Simulation summary

Formula & Space group & Method & Single-crystal elastic constant C13 [GPa] & Single-crystal elastic constant C33 [GPa] & Single-crystal elastic constant C44 [GPa] & Voigt-Reuss-Hill Poisson ratio ν_VRH & v_L (polycrystal) [km s⁻¹] & v_t (polycrystal) [km s⁻¹] \\
\hline
Sc2SbTe & R-3m & r2SCAN & 47.62 & 102.7 & 53.45 & 0.251 & 4.673 & 2.696 \\